Computed values

[AM05] ordered MnS₀.₂₅Te₀.₇₅ (No. 160) (remark: not the ground state): density of states within about 0.2 eV of the Fermi energy = 0.525 states/eV per atom, spin polarization ratio near the Fermi energy = -71.23 %, maximum site-projected spin moment = 4.404 Bohr magnetons
[rVV10] InGaSb₂Se₂Te₄ (No. 6): density of states within about 0.2 eV of the Fermi energy = 0.199 states/eV per atom
[SCAN] Ti4AsN2S (P-6m2): density of states within about 0.2 eV of the Fermi energy = 0.344 states/eV per atom
[HSE06] Zr₂InN (No. 166), on the lattice of Ti2InN: density of states within about 0.2 eV of the Fermi energy = 0.230 states/eV per atom, average vF = 6.139 10⁵ m/s
[revTPSS] CaAg₂Ge₂ (No. 139), -1% uniaxial strain along [110]: density of states within about 0.2 eV of the Fermi energy = 0.296 states/eV per atom
[PBEsol] TiTa2Mo (P4/mmm): density of states within about 0.2 eV of the Fermi energy = 1.360 states/eV per atom, average vF = 3.932 10⁵ m/s, G_VRH = 36.58 GPa, Young's modulus (Voigt–Reuss–Hill average) = 103.0 GPa, elastic stiffness coefficient c11 = 294.0 GPa, elastic stiffness coefficient c12 = 147.2 GPa
[r²SCAN] PdAuIn₂ (No. 225), on the lattice of PdNiIn2: density of states within about 0.2 eV of the Fermi energy = 0.222 states/eV per atom, average vF = 12.71 10⁵ m/s
[MVS] Pd5Ge2Si3 (P4/mmm): density of states within about 0.2 eV of the Fermi energy = 0.413 states/eV per atom
[BLYP] Y2Ga2Se (R-3m): density of states within about 0.2 eV of the Fermi energy = 0.238 states/eV per atom
[MGGAC] BaLaRuO4 (I4mm): density of states within about 0.2 eV of the Fermi energy = 0.264 states/eV per atom, spin polarization ratio near the Fermi energy = -97.63 %, maximum site-projected spin moment = 0.761 Bohr magnetons
[LDA] Ta2Nb2CN (P-3m1), on the lattice of Ta2Mo2CN: density of states within about 0.2 eV of the Fermi energy = 0.362 states/eV per atom
[PBEsol] Ti₂NiPt (No. 99): density of states within about 0.2 eV of the Fermi energy = 1.190 states/eV per atom, average vF = 2.430 10⁵ m/s, G_VRH = 54.15 GPa, Young's modulus (Voigt–Reuss–Hill average) = 146.2 GPa, elastic stiffness coefficient c11 = 184.0 GPa, elastic stiffness coefficient c12 = 152.1 GPa